1. paramontroseite vanadium dioxide, +1% biaxial strain in the (001) plane: optPBE-vdW total magnetic moment per atom 0.33 μB per atom
2. trigonal WVSe3Te (P3m1, #156): r2SCAN+D3(BJ) total magnetic moment per atom 0.17 μB per atom
3. monoclinic Fe2Sb2O7 (C2/m, #12): PBEsol+U (remark: not the ground state) total magnetic moment per atom 0.73 μB per atom
4. tetragonal Y2LuCrO (P4/mmm, #123), at 15 GPa: DFT (LDA) total magnetic moment per atom 0.55 μB per atom